Calculated properties

SiO2 on Si(001) under 1.5% biaxial tension, Si atom (bonded to 1 H at 1.60 Å and 3 Si at 2.33 to 2.35 Å; bonded to the added H; 7.3 Å into the Si from the interface) at interstitial H (charge +1; 8.2 Å into the Si from the interface) in a stack by HSE06 ΔSCF (remark: atoms' shifts narrowly missed their lab check; one small model of the interface; the frozen core made Si's shifts 12% too large in test molecules) -> ΔE_B(Si 2p) relative to the same atom in the defect-free system 1.08 eV
Si, complex of a Te substitutional and an O interstitial, charge +2, atom: Si with 1 O at 1.60 Å, 2 Si at 2.31 Å and 1 Te at 2.62 Å, 1.6 Å from the defect by PBEsol ΔSCF on r²SCAN geometries (remark: such values missed their lab check; one k-point can split like atoms by about 0.3 eV; the frozen core may make Si's shifts 10 to 20% too large; less sure, as charge may have moved towards the hole) -> Si 2p XPS chemical shift relative to the defect-free host 1.72 eV
SiO2 on 4H-SiC(0001) and (000-1) (model 4), Si atom (bonded to 4 C at 1.80 to 1.92 Å; 1.8 Å from the defect's centre; 1.3 Å into the 4H-SiC from the interface at the C face (000-1) of 4H-SiC) at a C dangling bond (backed by three Si) (charge -1; 0.8 Å into the 4H-SiC from the interface at the C face (000-1) of 4H-SiC) in a stack by r²SCAN ΔSCF on HSE06 geometries (remark: atoms' shifts narrowly missed their lab check; one small model of the interface; the frozen core made Si's shifts 12% too large in test molecules) -> Si 2p BE shift (reference: mean peak position inside defect-free 4H-SiC) -0.76 eV